{"compound": "K2PbPCl", "space_group": "Cmmm", "method": "hybrid DFT (HSE06)", "remark": "doubtful: the step to a band edge, which was taken from another method's bands, may not hold here", "calculated energy gap [eV]": 0.00}